Simulation summary

stannite-type CuMn2InSe4 in I-42m ((001)-plane biaxial strain: -2.25%) was studied in GGA-PBEsol (remark: without LO-TO splitting), where its top optical phonon equals 243 cm-1.
Within GGA-PBEsol, cubic SrCu2 in Fd-3m (remark: without LO-TO splitting) is found to have a top optical phonon of 149 cm-1.
Within r²SCAN, trigonal K3HCl2 in P-3m1 (+0.75% uniaxial deformation along [11-20]) (remark: without LO-TO splitting) is found to have a top optical phonon of 628 cm-1.
SrBi2O6 in P-31m (+4.5% biaxial strain in the (10-10) plane) was studied in vdW-DF-cx (remark: without LO-TO splitting), where its top optical phonon equals 521 cm-1.
tetragonal Rh5Cu in P4/mmm (under an applied pressure of 8 GPa) was studied in r²SCAN (remark: without LO-TO splitting), where its top optical phonon equals 270 cm-1.
tetragonal YIn2Al in P4/mmm was studied in PET-OMAD-S (machine-learned potential) (remark: without LO-TO splitting), where its top optical phonon equals 223 cm-1.
Within SOGGA, WC-type NbN in P-6m2 (remark: without LO-TO splitting) is found to have a top optical phonon of 557 cm-1.
Within PET-OMAD-S (machine-learned potential), cubic Al3Ge in Pm-3m (remark: without LO-TO splitting) is found to have a top optical phonon of 271 cm-1.
tetragonal InAl2As3 in I-4m2 was studied in GGA-PBEsol (remark: without LO-TO splitting), where its top optical phonon equals 368 cm-1.
Within PET-OMat-S (machine-learned potential), hexagonal TaNiP in P-6m2 (remark: without LO-TO splitting) is found to have a top optical phonon of 493 cm-1.
Within GGA-PBEsol, tetragonal ZrNbTa2Ge2 in P4mm (remark: without LO-TO splitting) is found to have a top optical phonon of 265 cm-1.
tetragonal MoMnFeAl in P4mm ((100)-plane biaxial strain: +1.2%) was studied in HSE (remark: without LO-TO splitting), where its top optical phonon equals 380 cm-1.